## amorphous HfO2 surface bearing 6.7 OH groups per nm², reaction [C6H4N3]* + Hf(NMe2)4 → NMe2* + [C6H4N3]Hf(NMe2)3* (Hf(NMe2)4 = tetrakis(dimethylamido)hafnium) at a full inhibitor layer of benzotriazole (bound by benzotriazole + OH* → C6H4N3* + H2O; 4.2 per nm²), simulation cell cross-section 1.19 nm²
rev-vdW-DF2//r²SCAN+rVV10 results
remark: not checked against measurements; a product has no bond to the surface, and might desorb; one patch of a glass that a learned potential made
reaction energy to the adsorbed products, relative to the separated reactants: -0.45 eV